Calculated properties

compound, space group, system, theory, remark, activation energy of diffusion at a fixed vacancy concentration [eV]
C1 Hf1, Fm-3m, "tungsten diffusion via vacancies, on the Hf sublattice, in a pair with one Hf vacancy", optB86b-vdW on r2SCAN geometries, the same calculation in r2SCAN missed its lab check; a lower path may be missing, 5.38
Ni1 Si2, Fm-3m, "silver diffusion via vacancies, from substitutional Ag on the Ni sublattice plus an Ni vacancy, the most stable pair having Ag on an Si site", PBEsol on r2SCAN geometries, the same calculation in r2SCAN missed its lab check; an upper bound, 2.55
Al1 C1 V2, P63/mmc, "iridium diffusion via vacancies, on the Al sublattice, in a pair with one Al vacancy", r2SCAN meta-GGA, this method missed its lab check, 1.17
N1 Ta1, P-6m2, "gold diffusion via vacancies, on the N sublattice, in a pair with one N vacancy", RPBE on r2SCAN geometries, the same calculation in r2SCAN missed its lab check; may not be converged with the cell's size, 2.84